Simulation summary

* crystalline Ti3AlN4 in contact with amorphous Al2O3: r2SCAN with HSE06 band edges (remark: a learned potential made the glass; doubtful) hole barrier 4.971 eV
* film of hexagonal TaB2 (0001) on sulvanite-type Cu3VSe4 (110): r2SCAN+rVV10 with HSE06 band edges (remark: this method failed a lab check: a barrier's change between two metals on one substrate) electron barrier 0.66 eV, hole barrier 1.04 eV